Calculated properties

Task: estimate the r2SCAN+rVV10 result for hexagonal Li2Ba3CuAs3 in #187.
Answer: density-of-states mass of the electrons 2.08 mₑ, electron mass in the lightest direction 0.61 mₑ, electron mass in the heaviest direction 2.13 mₑ, electrons' distance to the next band at their edge 0.32 eV, density-of-states mass of the holes 0.97 mₑ and hole mass in the lightest direction 0.29 mₑ

Task: estimate the r2SCAN result for tetragonal CaPt2Si2 in #139.
Answer: width of the hyperbolic range of photon energy 0.00 eV, chroma C* 20, lightness L* 80, redness a* -1, yellowness b* 20 and least plasma energy over polarisations 4.92 eV

Task: estimate the PBEsol result for KCu2Te2 in I4/mmm.
Answer: volume 24.8 Å³/atom

Task: estimate the r2SCAN result for 1T-vanadium(IV) sulfide.
Answer: volume 18.5 Å³/atom